Calculated properties

| compound | space group | experiment | method | remark | formation enthalpy [eV atom⁻¹] |
|---|---|---|---|---|---|
| AuCaSrP | F-43m, no. 216 | - | rSCAN | - | -1.0 |
| Ba2ZrTaO6 | Fm-3m | - | SevenNet-0 (machine-learned potential) | - | -3.1 |
| ordered GeS₀.₆Se₀.₄ | Immm, no. 71 | - | r2SCAN | doubtful: it includes the strain energy of another functional's geometry | -0.2 |
| half-Heusler MgCuSb | - | - | LAK | doubtful: it includes the strain energy of another functional's geometry | -0.3 |
| η-Sn₄Au | Ccce, no. 68 | Sn4Au (phase not stated): formation enthalpy = -9.25 kcal/mol (298.15 K) | r2SCAN | - | 0.0 |
| Nb₃Ta₄ | I4/mmm, no. 139 | - | HSE06 | - | 0.0 |
| GaIn₂Ru₆Hf₃ | Immm, no. 71 | - | HSE06 | - | -0.7 |
| antiperovskite Mn3ZnN | Pm-3m | - | PBEsol | - | -0.3 |
| Cu₂Au₃Zr₃ | P-62m, no. 189 | - | PET-OMAD-S (machine-learned potential) | - | -0.4 |
| La₃P₂S | Immm, no. 71 | - | PBEsol | - | -1.8 |
| TiCdCu₂S₄ | I-42m, no. 121 | - | MS0 | doubtful: it includes the strain energy of another functional's geometry | -0.7 |
| ZrNiSi | P4/nmm | - | MACE-MPA-0 (machine-learned potential) | - | -0.9 |